Calculated properties

[TASK] interstitial H near the interface of SiO2 on Si(110), 0.0 Å into the Si from interface 2, bonded to 1 O at charge +1, bonded to 1 Si at charge -1 (remark: one site in one model; its depth differs with its charge; the same calculation in HSE06 missed its lab check): Fermi energy relative to the Si VBM at which charge states +1 and -1 are equally stable = 0.46 eV